Simulation summary

Crystal	Space group	Case	Theory	Remark	Surface formation energy [J m-2]
(110) SnPo surface	F-43m	7.6 Å thick film	LDA	-	0.2
(110) AgSn4Sb5 surface	I4/mmm	12.0 Å thick film	HSE06	doubtful: it includes the strain energy of another functional's geometry	0.2
(11-20) LaAu2ZnGa2 surface	P-3m1	4.4 Å thick film	HSEsol	doubtful: it includes the strain energy of another functional's geometry	1.1
CaY2Cu6	P6/mmm	(10-10) surface, 12.5 Å film	AM05	doubtful: it includes the strain energy of another functional's geometry	1.7
(110) ordered W0.625Mo0.375 surface	P4/mmm	4.4 Å thick film	EAM (force field)	-	2.4
(100) Ba2O surface	P4/nmm	10.1 Å thick film	r2SCAN	-	0.3
(11-20) ScMoO2 surface	R-3m	7.6 Å thick film	r²SCAN+rVV10	-	0.8
TiTaZnC	R3m	(11-20) surface, 6.1 Å film	r2SCAN	-	2.4
(10-11) RaCa2As2 surface	P-3m1	11.2 Å thick film	HSE06	-	0.4
ZrCo2Ni4	I4/mmm	(101) surface, 11.0 Å film	PBEsol	-	2.6
L12 AgCu3	Pm-3m	(111) surface, 8.6 Å film	r2SCAN	-	1.3
Ag3In2Sn2	C2/m	(110) surface, 9.0 Å film	r²SCAN+SOC	doubtful: it includes the strain energy of another functional's geometry	0.4
(10-10) YbZnSn surface	P63mc	4.0 Å thick film	PBEsol	-	1.1
(110) Ta2WMo3N4 surface	P4mm	6.4 Å thick film	MACE-MPA-0 (machine-learned potential)	-	1.9
(010) M-TbTaO4 surface	-	10.9 Å thick film	r2SCAN	doubtful: the cell isn't fully relaxed	1.3
NbVB	I4/mmm	(100) surface, 4.9 Å film	optB88-vdW	doubtful: it includes the strain energy of another functional's geometry	3.4